DFT results

When Ta2ZrN3 (space group P-62c) is calculated with DFT-r2SCAN, the ρ_ph(300 K) in the ab plane is 34.49 uOhm cm, the phonon-limited electrical resistivity ρ_c at 300 K is 21.27 uOhm cm, the EPC constant λ is 0.353 and the mean free path of electrons at 300 K is 8.158 nm.
We ran DFT-PBEsol on ZnAg (space group R-3m) and found that its ρ_ph(300 K) in the ab plane is 6.077 uOhm cm, its phonon-limited electrical resistivity ρ_c at 300 K is 4.717 uOhm cm, its EPC constant λ is 0.392 and its mean free path of electrons at 300 K is 16.16 nm. Measurements on ZnAg (phase not stated) find a resistivity of 6.2 μΩ cm (298 K).
When ZrTaNb (space group I4mm) (at the lattice parameters of TiTaNb) is calculated with DFT-PBEsol, the ρ_ph(300 K) in the ab plane is 35.64 uOhm cm, the phonon-limited electrical resistivity ρ_c at 300 K is 52.14 uOhm cm, the EPC constant λ is 1.630 and the mean free path of electrons at 300 K is 1.523 nm.
When La2C (space group P-3m1) is calculated with DFT-PBEsol, the ρ_ph(300 K) in the ab plane is 40.24 uOhm cm, the phonon-limited electrical resistivity ρ_c at 300 K is 49.64 uOhm cm, the EPC constant λ is 0.412 and the mean free path of electrons at 300 K is 5.545 nm.